Computed values

formula & method & remark & minimum bond length from adsorbed-species silicon to surface ruthenium [angstrom] & minimum bond length from adsorbed-species hydrogen to surface ruthenium [angstrom] & F–Si bond length in the adsorbate [angstrom] & Si–H bond length in the adsorbate [angstrom] \\
\hline
SiH2F adsorbed on Ru(0001) & rev-vdW-DF2 & some starts fell apart, so it may be short-lived & 2.32 & 1.69 & 1.60 & 1.88 \\